compound	theory	remark	result
Li-doped (10^18.9 cm⁻³) ZnTe alloyed with 20% CdTe and grown at 950 °C with an anion share of 1	VASP (PBEsol)	-	log₁₀ of the free-hole density n$_{h}$ in cm⁻³ 19.39; E$_{A}$ − E$_{V}$ 0.0457 eV; supersaturation Δμ -0.657 eV
ZnTe grown at 550 °C (anion share 1) with Na at a doping level of 10^18.02 cm⁻³	VASP (PBEsol)	-	log₁₀ of the free-hole density n$_{h}$ in cm⁻³ 18.32; E$_{A}$ − E$_{V}$ 0.0447 eV
InP, doped with 10^18.4 cm⁻³ Mg, grown at 1000 °C with anion share 0.7	HSE (33% exact exchange) defect energies in mass action	-	log₁₀ of the free-hole density n$_{h}$ in cm⁻³ 18.21; log10 of the compensating charge concentration in cm⁻³ 17.48
WS2, doped with 10^19 cm⁻³ Nb, grown at 700 °C with anion share 0.1	VASP (PBEsol)	-	log₁₀ of the free-hole density n$_{h}$ in cm⁻³ 18.40; E$_{A}$ − E$_{V}$ 0.110 eV; log10 of the solid solubility limit in atoms/cm³ 20.09; supersaturation Δμ -0.503 eV
Ga-doped Ge (10^20.4 cm⁻³) grown at 400 °C	VASP (PBEsol with hybrid band edges)	-	log₁₀ of the free-hole density n$_{h}$ in cm⁻³ 20.40; E$_{A}$ − E$_{V}$ 0.00817 eV
diamond (C) containing 10^19.6 B atoms/cm³, synthesized in 10^−1 bar of hydrogen at 1700 °C and subsequently heat-treated at 600 °C	VASP (PBEsol)	hydrogen from H2 or its compound with the anion, whichever gives it the lower chemical potential	log₁₀ of the free-hole density n$_{h}$ in cm⁻³ 18.59; E$_{A}$ − E$_{V}$ 0.253 eV; log10 of the solid solubility limit in atoms/cm³ 20.32; supersaturation Δμ -0.651 eV
4H-SiC grown at T = 1800 °C with anion share 0.7 and doped with Al to 10^17 cm^-3	VASP (PBEsol)	-	log₁₀ of the free-hole density n$_{h}$ in cm⁻³ 16.73; log10 of the compensating charge concentration in cm⁻³ 13.63; supersaturation Δμ -1.81 eV
GaSb, doped with 10^20.38 cm⁻³ Si, grown at 520 °C with anion share 0	our DFT code (r2SCAN)	-	log₁₀ of the free-hole density n$_{h}$ in cm⁻³ 20.38; supersaturation Δμ 0.0249 eV
GaSb grown at 700 °C (anion share 0.8) with Be at a doping level of 10^19.72 cm⁻³	VASP (PBEsol)	-	log₁₀ of the free-hole density n$_{h}$ in cm⁻³ 19.74; log10 of the compensating charge concentration in cm⁻³ 15.16; log10 of the solid solubility limit in atoms/cm³ 20.50; supersaturation Δμ -0.428 eV
SnSe grown at 600 °C (anion share 1) with Na at a doping level of 10^19 cm⁻³	HSE (33% exact exchange) defect energies in mass action	-	log₁₀ of the free-hole density n$_{h}$ in cm⁻³ 19.53; log10 of the compensating charge concentration in cm⁻³ 15.48; log10 of the solid solubility limit in atoms/cm³ 19.87; supersaturation Δμ -0.216 eV
475 °C-annealed GaP with a GaAs content of 25% and beryllium doping of 10^19.3 cm⁻³ (growth conditions: 1000 °C, anion share 0.5, 10^−1 bar hydrogen)	HSE (33% exact exchange) defect energies in mass action	-	log₁₀ of the free-hole density n$_{h}$ in cm⁻³ 19.29; supersaturation Δμ -0.163 eV
475 °C-annealed GaP with an InP content of 45% and beryllium doping of 10^18.27 cm⁻³ (growth conditions: 1000 °C, anion share 0.65, 10^−1 bar hydrogen)	our DFT code (r2SCAN)	-	log₁₀ of the free-hole density n$_{h}$ in cm⁻³ 18.17; log10 of the compensating charge concentration in cm⁻³ 13.57; supersaturation Δμ -0.515 eV
GaAs grown at 1000 °C (anion share 0.7) with Mg at a doping level of 10^18.4 cm⁻³	VASP (PBEsol with hybrid band edges)	-	log₁₀ of the free-hole density n$_{h}$ in cm⁻³ 18.39; log10 of the compensating charge concentration in cm⁻³ 16.58; log10 of the solid solubility limit in atoms/cm³ 19.27; supersaturation Δμ -0.438 eV
GaAs grown in a hydrogen ambient (10^−1 bar, 600 °C, anion share 0.45) with Zn at a doping level of 10^18.45 cm⁻³ and given a post-growth anneal at 550 °C	HSE (33% exact exchange) defect energies in mass action	-	log₁₀ of the free-hole density n$_{h}$ in cm⁻³ 18.45; supersaturation Δμ -0.352 eV
CdTe grown at 620 °C (anion share 1) with Ag at a doping level of 10^16.9 cm⁻³	VASP (PBEsol)	-	log₁₀ of the free-hole density n$_{h}$ in cm⁻³ 17.39; E$_{A}$ − E$_{V}$ 0.0528 eV; log10 of the compensating charge concentration in cm⁻³ 12.55; supersaturation Δμ -0.812 eV
BAs grown at 900 °C (anion share 0.5) with Be at a doping level of 10^19.15 cm⁻³	VASP (PBEsol with hybrid band edges)	-	log₁₀ of the free-hole density n$_{h}$ in cm⁻³ 19.15; E$_{A}$ − E$_{V}$ 0.0474 eV; supersaturation Δμ -0.0338 eV